Crystal, Method, Result
gas-phase reaction Ti(C5Me5)(OMe)3 + NH3 → Ti(NH2)(OMe)3 + C5Me5H, PBE0-D3(BJ), magnitude of the imaginary frequency at the transition state 962 cm-1; length of the N-H bond being cleaved at the first-order saddle point 1.240 Å; length of the Ti-C bond being cleaved at the first-order saddle point 4.020 Å; forming C-H bond length in the transition state 1.509 Å; forming Ti-N bond length in the transition state 1.996 Å
the gas-phase reaction TeHI → Te + HI, PBE0-D3(BJ), magnitude of the imaginary frequency at the transition state 350 cm-1; length of the Te-H bond being cleaved at the first-order saddle point 2.580 Å; length of the Te-I bond being cleaved at the first-order saddle point 3.240 Å; forming I-H bond length in the transition state 1.638 Å
the gas-phase reaction Hf(NMe2)3(NiPr2) → HfH(NMe2)3 + iPrN=CMe2, PBE0-D3(BJ), magnitude of the imaginary frequency at the transition state 132 cm-1; length of the C-H bond being cleaved at the first-order saddle point 2.018 Å; length of the Hf-N bond being cleaved at the first-order saddle point 2.425 Å; forming Hf-H bond length in the transition state 1.940 Å
gas-phase reaction HfI4 + NH3 → HfI3(NH2) + HI, PBE0-D3(BJ), magnitude of the imaginary frequency at the transition state 568 cm-1; length of the N-H bond being cleaved at the first-order saddle point 1.439 Å; length of the Hf-I bond being cleaved at the first-order saddle point 4.120 Å; forming I-H bond length in the transition state 1.802 Å; forming Hf-N bond length in the transition state 2.061 Å